First-principles data

With r²SCAN+rVV10, we obtain for the etch step *AlF + HF(g) → *AlF-F + H (on 1 N) (HF splitting its H-F bond) on AlN(0001) at 0.75 monolayer F coverage (per outermost Al atom) (at a site with one Al that starts bonded to F at 1.67, N at 1.91, N at 1.93 and N at 1.93 Å, 1.00 nm² cell) (remark: the polar slab has an unscreened field; the saddle covers only a later part of the step; charges from the smooth valence density) a QTAIM charge of the reacting N atom in the transition state of -2.31 e, a QTAIM charge of the reacting Al atom in the transition state of 2.45 e, a QTAIM charge of the reacting F atom in the transition state of -0.80 e and a QTAIM charge of the reacting H atom in the transition state of 0.65 e.